Simulation summary

| Crystal | System | Functional | Remark | Bader charge of the reacting Si atom at the transition state [e] | Bader charge of the reacting O atom at the transition state [e] | Bader charge of the reacting Ti atom at the transition state [e] | Bader charge of the reacting Cl atom at the transition state [e] |
|---|---|---|---|---|---|---|---|
| amorphous SiO₂ with 4.1 OH/nm² | reaction [C2H3O2]* + TiCl4 → Cl* + [C2H3O2]TiCl3 at a full inhibitor layer of acetic acid (bound by AcOH + OH* → C2H3O2* + H2O; 3.4 per nm²), slab cell with a surface area of 1.45 nm² | r2SCAN+rVV10 | an unconfirmed saddle; one patch of a glass that a learned potential made; the slab has a lower form | 3.30 | -1.32 | 2.13 | -0.61 |